We ran r²SCAN+rVV10 on the reaction HfCl4 → HfCl3* + Cl* at a full inhibitor layer of (dimethylamino)trimethylsilane (bound by SiMe3(NMe2) → SiC5H14N* + ½ H2; 2.2 per nm²) on bare Ru(10-10) (0.92 nm² cell) (remark: r2SCAN+rVV10's magnetism here may be an artefact) and found that its reacting Hf-Cl distance at the transition state is 3.44 Å, its reacting Hf-Ru distance at the transition state is 2.64 Å and its reacting Cl-Ru distance at the transition state is 2.43 Å.

When the reaction HfCl4 → HfCl3* + Cl* at a full inhibitor layer of 1,3-diisopropylimidazol-2-ylidene (bound by IiPr → IiPr*; 1.3 per nm²) on clean copper (111) surface (1.48 nm² cell) is calculated with r²SCAN+rVV10, the reacting Hf-Cl distance at the transition state is 3.32 Å, the reacting Hf-Cu distance at the transition state is 2.62 Å and the reacting Cl-Cu distance at the transition state is 2.54 Å.

When the reaction HfCl4 → HfCl3* + Cl* at a full inhibitor layer of (dimethylamino)trimethylsilane (bound by SiMe3(NMe2) → SiC3H9* + C2H6N*; 1.2 per nm²), less one molecule per cell, on 0.50 ML O/W(110) in the (2×1) phase (3-fold hollow sites) (1.70 nm² cell) is calculated with r²SCAN+rVV10, the reacting Hf-Cl distance at the transition state is 2.65 Å, the reacting Hf-O distance at the transition state is 2.16 Å and the reacting Cl-W distance at the transition state is 2.86 Å.